Crystal  Space group  Case  Functional  Remark  Result
bare Ru(0001)  -  C atom (bonded to 2 H, O and C; one of 4 alike) of intact adsorbed Si(OEt)4, coverage 0.99 per nm²  r2SCAN on r2SCAN+rVV10 geometries  -  ground-state partial charge on C from Bader analysis 0.40 e; range of initial-state C 1s core-level shifts among like atoms (max − min) 0.47 eV
amorphous SiO2 surface at a coverage of 4.1 OH per nm²  -  C atom (in a molecule with no bond to the surface; bonded to 3 H and C; 2.9 Å above the adsorbate-free surface's top heavy atom) of intact adsorbed (3-aminopropyl)triethoxysilane, surface coverage 0.69 nm⁻²  r2SCAN on r2SCAN+rVV10 geometries  one small patch, and a learned potential made the glass; the surface is metastable, as it has a lower form  ground-state partial charge on C from Bader analysis 0.10 e; Bader charge on C in the core-hole state, including the charge of the hole -1.09 e; Bader electron gain ΔN of the adsorbate in response to core ionization (overestimates the transferred charge) 0.04
clean (110) surface of NiAl  -  C atom (in CH3Zn; bonded to 3 H and Zn) of reacted ZnMe2 (split into CH3Zn (on Al and Ni) and CH3 (on Al and Ni)), surface coverage 1.08 nm⁻²  r2SCAN on r2SCAN+rVV10 geometries  other products may be lower  ground-state partial charge on C from Bader analysis -0.35 e
amorphous Al2O3 with 7.2 OH per nm²  -  C atom (bonded to 2 O and C) of intact adsorbed tBuCOOH, coverage 0.90 per nm²  r2SCAN on r2SCAN+rVV10 geometries  one small patch, and a learned potential made the glass; the surface is metastable, as it has a lower form; less sure, as electrons probably drifted into a level that the hole pulls down  Bader charge on C in the core-hole state, including the charge of the hole 0.48 e; Bader electron gain ΔN of the adsorbate in response to core ionization (overestimates the transferred charge) 0.19
bare C54-phase TiSi2(001)  -  C atom (in C2H6NSn; bonded to 3 H and N, and to Ti of the surface) of reacted Sn(NMe2)4 (split into C2H6NSn (on Si and Ti), 2 × C2H6N (on Ti) and C2H6N (on Si)), surface coverage 0.64 nm⁻²  r2SCAN on r2SCAN+rVV10 geometries  the thin slab distorts; the surface is metastable, as it has a lower form; other products may be lower  ground-state partial charge on C from Bader analysis 0.43 e; Bader charge on C in the core-hole state, including the charge of the hole -0.75 e; Bader electron gain ΔN of the adsorbate in response to core ionization (overestimates the transferred charge) 0.57
pristine copper (111) substrate  -  C atom (bonded to 3 H and N; one of 4 alike) of intact adsorbed SiMe2(NMe2)2, surface coverage 1.14 nm⁻²  r2SCAN on r2SCAN+rVV10 geometries  -  ground-state partial charge on C from Bader analysis 0.25 e
clean Si(100)-p(2×2) with buckled dimers  -  C atom (bonded to 3 H and N; C-N 1.46 Å) of intact adsorbed HfCp(NMe2)3, surface coverage 0.85 nm⁻²  r2SCAN on r2SCAN+rVV10 geometries  partly dissociated, with a bond stretched by over 18%  ground-state partial charge on C from Bader analysis 0.37 e; Bader charge on C in the core-hole state, including the charge of the hole -0.75 e; Bader electron gain ΔN of the adsorbate in response to core ionization (overestimates the transferred charge) 0.19
diamond(100)-(2×1), with one H on each dimer atom  -  surface C atom (bonded to 4 C; 1.6 Å below the surface's top heavy atom; one of 8 alike)  r2SCAN on r2SCAN+rVV10 geometries  -  ground-state partial charge on C from Bader analysis 0.02 e; Bader charge on C in the core-hole state, including the charge of the hole -0.91 e
amorphous HfO2 surface at a coverage of 6.7 OH per nm²  -  C atom (bonded to O and 2 C, and to O of the surface) of intact adsorbed acetone, surface coverage 0.84 nm⁻²  r2SCAN on r2SCAN+rVV10 geometries  one small patch, and a learned potential made the glass; a bond of the surface opens  ground-state partial charge on C from Bader analysis 0.98 e; Bader charge on C in the core-hole state, including the charge of the hole -0.10 e; Bader electron gain ΔN of the adsorbate in response to core ionization (overestimates the transferred charge) 0.61
(110) surface of molybdenum with a 2×1 superstructure of oxygen in threefold hollows at half-monolayer coverage  -  C atom (bonded to O and Ru) of intact adsorbed tricarbonyl(1,3-cyclohexadiene)ruthenium, surface coverage 0.89 nm⁻²  r2SCAN on r2SCAN+rVV10 geometries  at best metastable, as a reacted form is lower  ground-state partial charge on C from Bader analysis 1.05 e; Bader charge on C in the core-hole state, including the charge of the hole 0.39 e; Bader electron gain ΔN of the adsorbate in response to core ionization (overestimates the transferred charge) 0.95
bare a-InGaZnO4 surface  -  C atom (bonded to 3 H and N; C-N 1.47 Å) of intact adsorbed (3-dimethylaminopropyl)dimethylindium, surface coverage 0.86 nm⁻²  r2SCAN on r2SCAN+rVV10 geometries  one small patch, and a learned potential made the glass; partly dissociated, with a bond stretched by over 18%; at best metastable, as a reacted form is lower  ground-state partial charge on C from Bader analysis 0.25 e; Bader charge on C in the core-hole state, including the charge of the hole -0.80 e; Bader electron gain ΔN of the adsorbate in response to core ionization (overestimates the transferred charge) 0.13
pristine iridium (111) substrate  -  C atom (in C8H13Pt; bonded to 3 C) of the adsorbed product of the step Pt(MeCp)Me3 → Pt(MeCp)Me2* + Me*, surface coverage 0.98 nm⁻²  r2SCAN on r2SCAN+rVV10 geometries  the product may have lower forms  ground-state partial charge on C from Bader analysis -0.07 e; Bader charge on C in the core-hole state, including the charge of the hole -1.19 e; Bader electron gain ΔN of the adsorbate in response to core ionization (overestimates the transferred charge) 0.92
gaseous bis(ethylcyclopentadienyl)ruthenium (Ru(EtCp)2)  -  C atom (bonded to H, 2 C and Ru; the lower in binding energy of 2 such; one of 4 alike), isolated, in vacuum  r2SCAN on r2SCAN+rVV10 geometries  -  ground-state partial charge on C from Bader analysis -0.08 e; Bader charge on C in the core-hole state, including the charge of the hole -1.23 e
CoSi2(111) (bare, Si-Co-Si termination)  -  C atom (bonded to 3 H and Si; one of 3 alike) of intact adsorbed SiMe3(OMe), surface coverage 0.91 nm⁻²  r2SCAN on r2SCAN+rVV10 geometries  the hole is probably overscreened in this small cell  Bader charge on C in the core-hole state, including the charge of the hole -1.47 e; Bader electron gain ΔN of the adsorbate in response to core ionization (overestimates the transferred charge) 0.27
a-Si3N4 surface at coverages of 4.3 nm⁻² for NH2 and 4.3 nm⁻² for NH  -  C atom (in C6MoO6; bonded to O and Mo, and to N of the surface) of reacted Mo(CO)6 (turned into C6H2MoNO6 (with NH2 from the slab, on Si)), surface coverage 0.86 nm⁻²  r2SCAN on r2SCAN+rVV10 geometries  one small patch, and a learned potential made the glass; the surface is metastable, as it has a lower form; other products may be lower; less sure, as electrons probably drifted into a level that the hole pulls down  Bader charge on C in the core-hole state, including the charge of the hole 0.11 e; Bader electron gain ΔN of the adsorbate in response to core ionization (overestimates the transferred charge) 0.87
clean (110) surface of RuAl  -  C atom (bonded to 2 H and O, and to 2 Ru of the surface) of intact adsorbed HCHO, surface coverage 1.00 nm⁻²  r2SCAN on r2SCAN+rVV10 geometries  -  ground-state partial charge on C from Bader analysis 0.29 e; Bader charge on C in the core-hole state, including the charge of the hole -0.54 e; Bader electron gain ΔN of the adsorbate in response to core ionization (overestimates the transferred charge) 0.84
4H-silicon carbide  -  N–O complex (N_i–O_i), 4H polytype, charge -1, on the C site with 4 Si at 1.88 to 1.90 Å, atom: C with 1 N at 1.42 Å, 1 O at 1.44 Å and 2 Si at 1.83 Å, 1.4 Å from the defect  DFT-r2SCAN  -  ground-state q_Bader(C) -0.45 e; change in C Bader charge relative to the perfect crystal 2.28 e
gaseous (bis(trimethylsilyl)amido)diethylindium (InEt2(hmds))  -  C atom (bonded to 3 H and Si; C-Si 1.89 Å; one of 2 alike), isolated, in vacuum  r2SCAN on r2SCAN+rVV10 geometries  -  ground-state partial charge on C from Bader analysis -0.63 e; Bader charge on C in the core-hole state, including the charge of the hole -1.37 e
gaseous methoxo(methyl)bis(methylcyclopentadienyl)hafnium (Hf(MeCp)2Me(OMe))  -  C atom (bonded to H, 2 C and Hf; C-C 1.42 Å, C-Hf 2.50 Å; one of 4 alike), isolated, in vacuum  r2SCAN on r2SCAN+rVV10 geometries  -  ground-state partial charge on C from Bader analysis -0.20 e; Bader charge on C in the core-hole state, including the charge of the hole -1.28 e; range of initial-state C 1s core-level shifts among like atoms (max − min) 0.26 eV
gaseous cyclohexene  -  C atom (bonded to 2 H and 2 C; C-C 1.53 Å; one of 2 alike), isolated, in vacuum  r2SCAN on r2SCAN+rVV10 geometries  -  ground-state partial charge on C from Bader analysis 0.05 e; Bader charge on C in the core-hole state, including the charge of the hole -1.07 e
bare W(110)  -  C atom (bonded to H and 2 C, and to W of the surface; C-C 1.43 to 1.46 Å, C-surface W 2.52 Å; one of 3 alike) of intact adsorbed benzene, coverage 0.88 per nm²  r2SCAN on r2SCAN+rVV10 geometries  -  ground-state partial charge on C from Bader analysis -0.26 e; Bader charge on C in the core-hole state, including the charge of the hole -1.24 e; Bader electron gain ΔN of the adsorbate in response to core ionization (overestimates the transferred charge) 0.81; range of initial-state C 1s core-level shifts among like atoms (max − min) 0.08 eV
Ni2Si  Pnma  C migration by the interstitial mechanism, at the highest saddle for diffusion along [010], C next to 3 Si and 4 Ni  DFT-r2SCAN  -  Bader charge on C -1.64 e; C Bader volume 9.6 Å³
gaseous ethane (C2H6)  -  C atom (bonded to 3 H and C; one of 2 alike), isolated, in vacuum  r2SCAN on r2SCAN+rVV10 geometries  -  ground-state partial charge on C from Bader analysis 0.03 e; Bader charge on C in the core-hole state, including the charge of the hole -1.09 e
TiN(111) with a complete O monolayer at the would-be N positions and 1/3 ML of H bound to O  -  C atom (in C4H12N, which has no bond to the surface; bonded to 2 H, N and C) of reacted BuNH2 (turned into C4H12N (with H from the slab, with no bond to the surface)), surface coverage 1.08 nm⁻²  r2SCAN on r2SCAN+rVV10 geometries  an idealized termination; other products may be lower  ground-state partial charge on C from Bader analysis 0.33 e
bare NiSi(010), in the setting Pnma, whose b is the shortest axis  -  C atom (bonded to 3 H and Si; one of 3 alike) of intact adsorbed SiMe3(OMe), coverage 0.89 per nm²  r2SCAN on r2SCAN+rVV10 geometries  the thin slab distorts; the surface is metastable, as it has a lower form  ground-state partial charge on C from Bader analysis -0.81 e; Bader charge on C in the core-hole state, including the charge of the hole -1.49 e; Bader electron gain ΔN of the adsorbate in response to core ionization (overestimates the transferred charge) 0.31; range of initial-state C 1s core-level shifts among like atoms (max − min) 0.21 eV
pristine rhodium (111) substrate  -  C atom (bonded to 3 H and C; C-C 1.51 Å) of intact adsorbed acetylacetone (enol), surface coverage 1.01 nm⁻²  r2SCAN on r2SCAN+rVV10 geometries  -  ground-state partial charge on C from Bader analysis -0.01 e; Bader charge on C in the core-hole state, including the charge of the hole -1.12 e; Bader electron gain ΔN of the adsorbate in response to core ionization (overestimates the transferred charge) 0.60
OH-terminated m-ZrO2(-111) (4.5 bridging OH nm⁻²)  -  C atom (bonded to 2 O and C) of intact adsorbed acetic acid, surface coverage 0.75 nm⁻²  r2SCAN on r2SCAN+rVV10 geometries  at best metastable, as a reacted form is lower; a bond of the surface opens; less sure, as electrons probably drifted into a level that the hole pulls down  Bader charge on C in the core-hole state, including the charge of the hole 0.47 e; Bader electron gain ΔN of the adsorbate in response to core ionization (overestimates the transferred charge) 0.26